Calculated properties

Task: estimate the PBEsol ΔSCF on r²SCAN+rVV10 geometries result for an N atom (in C2H6N; bonded to 2 C, and to 2 Mo of the surface) of the adsorbed product of the step SiMe3(NMe2) → SiMe3* + NMe2* on Mo(110), with half a layer of O in threefold hollows (2×1) (coverage 0.89 per nm²) (remark: not checked against measurements; the product may have lower forms).
Answer: N 1s core-electron binding energy shift (ΔCEBE) from N with 2 C and one Si as bonded neighbours in an isolated DMATMS molecule, adsorbate-free work function added -0.29 eV

Q: What does optB88-vdW//rev-vdW-DF2 give for SiHF$_{2}$_ad → SiHF_ad + F_ad on PtSi (011) (Si-terminated, axes b < a < c) (remark: the same calculation in rev-vdW-DF2 missed its lab check)?
A: The transition-state energy relative to the adsorbed reactant is 0.62 eV.

Q: What does r2SCAN meta-GGA give for silver at the gallium position in wurtzite GaN (N↑ − N↓ equivalent to 1 μB at q = -1 and 0 μB at q = -2, higher-lying local minimum at q = -1) (remark: the carrier changes its orbital on the way; from an extrapolated curve; such barriers missed their lab check, and real ones can be far lower)?
A: The classical barrier to hole trapping by the defect in charge state -2, from configuration-coordinate curves is 0.75 eV.

Q: What does harmonic transition-state theory on rev-vdW-DF2 give for the reaction CH3CH(CH2)CH3* → CH3CH(CH)CH3* + H* on Al/Co-terminated CoAl(110) (remark: this method missed its lab check on barriers)?
A: The lg(k$_{fwd}$/s⁻¹) at 200 °C is 11.0, the lg(k$_{fwd}$/s⁻¹) at 300 °C is 11.3, the lg(k$_{fwd}$/s⁻¹) at 400 °C is 11.6 and the base-10 logarithm of the per-site reverse rate constant in s⁻¹ at 300 °C and unit coverages is 5.9.

Task: estimate the rev-vdW-DF2 result for interfacial Si in the Rh(111)/two-layer graphene coincidence supercell (one solute atom per 0.81 nm², matched at 13:16 surface cells, rotated by 13.9°, graphene strained by -1.6% and -1.6%) (remark: the same calculation in r2SCAN missed its lab check; an idealized interface, with no sites tried inside the graphene).
Answer: solute-induced change in the work of separation per solute atom in the Rice-Wang model, solute on the Rh side after fracture (negative = embrittling) -0.02 eV

Q: What does B2GP-PLYP-D3(BJ)//ωB97X-D3(BJ) give for the gas-phase dissociative electron attachment e⁻ + ZnEtI → ZnI + C2H5⁻ (remark: not checked against measurements)?
A: The thermodynamic threshold (T = 0 K) is 3.09 eV.

Task: estimate the r²SCAN+rVV10 result for the reaction OH* + EtSH → SEt* + H2O (surface group's replacement) on β-Ga$_{2}$O$_{3}$(010), hydroxylated, terminal OH 5.8 nm⁻², bridging OH 5.8 nm⁻² (1.37 nm² supercell) (remark: not checked against measurements).
Answer: forward reaction barrier from the adsorbed state 0.39 eV, transition state energy with respect to the isolated reactants -0.43 eV, ΔE‡_rev (adsorbed products) 0.38 eV and ΔE‡_overall, largest rise from any state to a subsequent one, desorption step included 0.62 eV

Q: What does r²SCAN + SOC + Boltzmann transport with a constant mean free path give for D023-ZrGa$_{3}$ (r²SCAN geometry) (remark: the same calculation in r2SCAN missed its lab check; so anisotropic that a polycrystal's value can lie far from the mean)?
A: The apparent charge-carrier density from the modulus of the mean Hall constant at 295 K is 5.63 ×10²² cm⁻³ and the μ$_{H}$/λ at 295 K (mean free path λ in nm) is 0.602 cm2/V·s.

Q: What does DFT (PBEsol) give for fcc Ir symmetric tilt Σ5 (210)/[001] GB with B solute (area per solute atom of 0.83 nm²) (remark: the same calculation in r2SCAN missed its lab check)?
A: The segregation energy at the most stable site, relative to an interstitial site in bulk Ir (negative = favorable segregation) is -1.90 eV.

Task: estimate the optB88-vdW//rev-vdW-DF2 result for the reaction Co(acac)2(g) + Si2H6(g) → CoSi2(s) + 3 C2H2(g) + 4 CO(g) + 7 H2(g) (acac: acetylacetonate) (remark: this method missed its lab check, putting depositions too far uphill).
Answer: ΔE$_{el}$ for the reaction 11.26 eV, reaction free energy ΔG(T = 200 °C, p$_{i}$ = 1 bar for each gas) 1.83 eV, reaction free energy ΔG(T = 300 °C, p$_{i}$ = 1 bar for each gas) 0.18 eV and reaction free energy ΔG(T = 400 °C, p$_{i}$ = 1 bar for each gas) -1.48 eV

Task: estimate the r²SCAN on r²SCAN+rVV10 geometries result for an N atom (bonded to 2 H and N; donating an H bond to F) of intact adsorbed N2H4 on Si(100)-(2×1), with one F on each dimer atom (coverage 0.85 per nm²).
Answer: ground-state Bader charge of N -0.76 e, Bader charge on N in the core-hole state, including the charge of the hole -0.90 e and Bader electrons gained by the adsorbate upon core-hole creation (overestimates the charge transfer) 0.22

Q: What does transition-state theory on optB88-vdW//r²SCAN+rVV10 give for the reaction N-H* + Ru(chd)(CO)3 → N-Ru(CO)3(chd·H)* (with further changes of bonds; Ru(chd)(CO)3 = tricarbonyl(1,3-cyclohexadiene)ruthenium) on (3 NH$_{2}$ + 1 NH$_{3}$) per 4 top Al atoms on AlN(0001) (at a gas pressure of 10 Pa, in a 1.00 nm² simulation cell) (remark: r2SCAN+rVV10 missed its lab check on sticking probabilities; includes a surface proton's move; other bonds change too; the polar slab has an unscreened field; the product can fall back, so it assumes a further step that takes 1 s; with estimated vibrations)?
A: The log10 of the net turnover frequency in s⁻¹ at 150 °C, neglecting competing reactions is -28.8, the log10 of the net turnover frequency in s⁻¹ at 250 °C, neglecting competing reactions is -25.9, the log10 of the net turnover frequency in s⁻¹ at 350 °C, neglecting competing reactions is -23.9 and the log10 of the net turnover frequency in s⁻¹ at 450 °C, neglecting competing reactions is -22.4.